{"formula": "tetragonal cesium silver titanium telluride (Cs2Ag2TiTe4)", "sg": "P42/mcm, tetragonal", "xc": "r²SCAN+rVV10", "shear elastic modulus [GPa]": 12, "Young's modulus [GPa]": 31}
{"formula": "Zr2NiN", "sg": "Cmcm", "xc": "r2SCAN", "shear elastic modulus [GPa]": 68, "Young's modulus [GPa]": 182}
{"formula": "monoclinic F2O4SbTa", "sg": "C2, monoclinic", "xc": "r2SCAN", "shear elastic modulus [GPa]": 65, "Young's modulus [GPa]": 134}
{"formula": "orthorhombic silver magnesium indium telluride (AgMgInTe3)", "sg": "C2221, orthorhombic", "xc": "r²SCAN+rVV10", "shear elastic modulus [GPa]": 13, "Young's modulus [GPa]": 36}
{"formula": "orthorhombic intermetallic TbNiZn", "sg": "Pnma, orthorhombic", "xc": "r2SCAN", "shear elastic modulus [GPa]": 29, "Young's modulus [GPa]": 78}
{"formula": "hexagonal barium calcium thorium phosphide (BaCaTh10P12)", "sg": "P63/mmc, hexagonal", "xc": "r2SCAN", "shear elastic modulus [GPa]": 51, "Young's modulus [GPa]": 130}
{"formula": "CoOs3Si4", "sg": "R3", "xc": "r2SCAN", "shear elastic modulus [GPa]": 84, "Young's modulus [GPa]": 226}
{"formula": "tetragonal cerium thorium oxide (CeThO4)", "sg": "P4/mmm, tetragonal", "xc": "PBEsol", "shear elastic modulus [GPa]": 85, "Young's modulus [GPa]": 223}
{"formula": "triclinic potassium thulium zirconium selenide (KTmZrSe4)", "sg": "P-1, triclinic", "xc": "r²SCAN+rVV10", "shear elastic modulus [GPa]": 18, "Young's modulus [GPa]": 45}
{"formula": "trigonal lithium nickel iridium oxide (LiNi16IrO18)", "sg": "P-31m, trigonal", "xc": "r²SCAN+U", "shear elastic modulus [GPa]": 93, "Young's modulus [GPa]": 242}
{"formula": "Ni3IrS8", "sg": "P-3m1", "xc": "r2SCAN", "shear elastic modulus [GPa]": 29, "Young's modulus [GPa]": 73}
{"formula": "tetragonal zinc indium tin nitride (ZnIn2SnN4)", "sg": "I-42m, tetragonal", "xc": "r²SCAN+rVV10", "shear elastic modulus [GPa]": 59, "Young's modulus [GPa]": 157}